Simulation summary

Task: estimate the LAK on r²SCAN geometries result for a Ga atom (bonded to 5 O; 3.91 Å from the defect) at an O vacancy (charge 0; the missing O was bonded to 2 In, 1 Ga and 1 Zn; nearest metals In at 1.4 Å, Ga at 1.6 Å, In at 2.5 Å, Zn at 2.6 Å and Ga at 3.7 Å) in amorphous phase of In-Ga-Zn-O with 1:3:2 cation stoichiometry (remark: such values missed their lab check; a learned potential made the glass; the sign means little, as η is near 1).
Answer: nuclear quadrupole coupling constant C_Q of ⁷¹Ga -10.7 MHz

Q: What does r²SCAN with semicore states give for a Ga atom (bonded to 5 O at 1.85 to 2.10 Å) in amorphous In-Ga-Zn oxide (In:Ga:Zn = 1:2:1) (defect-free, quenched sample 2) (remark: such values missed their lab check; a learned potential made the glass)?
A: The nuclear quadrupole coupling constant C_Q of ⁷¹Ga is -23.5 MHz.

Q: What does HSE06 on r²SCAN geometries give for a Ga atom (neighbours O at 1.81, 1.84 and 1.89 Å; H at 1.63 Å; nearest metal Ga at 2.99 Å; 1.63 Å from the defect) at an O vacancy holding one H (charge +1; as H on metal; the missing O was bonded to 1 In, 1 Ga and 1 Zn; nearest metals Ga at 1.7 Å, Zn at 2.0 Å, In at 2.3 Å, Ga at 2.8 Å and Ga at 3.3 Å) in low-density non-crystalline InGaZnO4 (mass density 5.53 g/cm³) (remark: such values missed their lab check; a learned potential made the glass; includes a lasting rearrangement of the glass)?
A: The nuclear quadrupole coupling constant C_Q of ⁷¹Ga is 16.5 MHz and the EFG asymmetry parameter η is 0.50.

Q: What does r²SCAN with semicore states give for a Ga atom (bonded to 4 O at 1.82 to 1.87 Å) in amorphous phase of In-Ga-Zn-O with 2:2:1 cation stoichiometry (sample 7, generated by quenching, no defect introduced) (remark: such values missed their lab check; a learned potential made the glass; the sign means little, as η is near 1)?
A: The nuclear quadrupole coupling constant C_Q of ⁷¹Ga is 10.9 MHz.

Task: estimate the DFT (r2SCAN) result for a Ga atom (bonded to 4 O; 3.88 Å from the defect) at interstitial H (charge +1; as a hydroxyl; nearest metals Zn at 2.3 Å, Zn at 2.3 Å, In at 2.6 Å, Ga at 2.8 Å and In at 3.0 Å) in amorphous In-Ga-Zn oxide (In:Ga:Zn = 2:1:1) (remark: such values missed their lab check; a learned potential made the glass).
Answer: nuclear quadrupole coupling constant C_Q of ⁷¹Ga 22.9 MHz and EFG asymmetry parameter η 0.67

Task: estimate the DFT (r2SCAN) result for a Ga atom (bonded to 4 O; 3.83 Å from the defect) at an O vacancy holding one H (charge -1; as H on metal; the missing O was bonded to 3 Ga; nearest metals Ga at 1.7 Å, Ga at 1.9 Å, Ga at 2.3 Å, Ga at 3.4 Å and Ga at 3.6 Å) in amorphous Ga2O3 (a-Ga2O3) (remark: such values missed their lab check; a learned potential made the glass; metals trap two of the electrons, and in HSE06 such forms are almost never as stable as charge +1).
Answer: nuclear quadrupole coupling constant C_Q of ⁷¹Ga 23.8 MHz and EFG asymmetry parameter η 0.49

Q: What does HSE06 on r²SCAN geometries give for a Ga atom (bonded to 4 O; 2.75 Å from the defect) at an O vacancy holding one H (charge +1; as H on metal; the missing O was bonded to 1 In and 3 Ga; nearest metals Ga at 1.8 Å, In at 2.0 Å, Ga at 2.5 Å, Ga at 2.7 Å and Ga at 3.0 Å) in amorphous In-Ga oxide (In:Ga = 1:1) (remark: such values missed their lab check; a learned potential made the glass)?
A: The nuclear quadrupole coupling constant C_Q of ⁷¹Ga is -18.1 MHz.

Q: What does HSE06 on r²SCAN geometries give for a Ga atom (bonded to 4 O; 3.03 Å from the defect) at an O vacancy holding one H (charge +1; as H on metal; the missing O was bonded to 1 In, 1 Ga and 2 Zn; nearest metals Zn at 1.9 Å, Zn at 2.0 Å, Ga at 2.9 Å, Ga at 3.0 Å and In at 3.7 Å) in amorphous phase of In-Ga-Zn-O with 4:2:3 cation stoichiometry (remark: such values missed their lab check; a learned potential made the glass; includes a lasting rearrangement of the glass)?
A: The nuclear quadrupole coupling constant C_Q of ⁷¹Ga is 17.2 MHz.